Experimentally, ZrO2 (tetragonal, P42/nmc) has a smallest direct gap of 5.87 eV (film, nanostructure, 5 nm layers in Al2O3 nanolaminate, Al2O3 absorption subtracted, optical transmission and reflection). r2SCAN meta-GGA gives tetragonal zirconia ((100) plane strained biaxially by +1%) a computed direct gap Eg,dir of 4.647 eV.
r2SCAN meta-GGA predicts that Pd2Cl5F3 [Cm] (-1.2% biaxial strain in the (001) plane) has a computed direct gap Eg,dir of 0.394 eV.
MVS gives rhombohedral magnesium cyanamide [R-3m] ((0001) plane strained biaxially by -2%) a computed direct gap Eg,dir of 5.586 eV.
RS-DDH gives cubic Fr2KYBr6 [Fm-3m] a computed direct gap Eg,dir of 6.763 eV.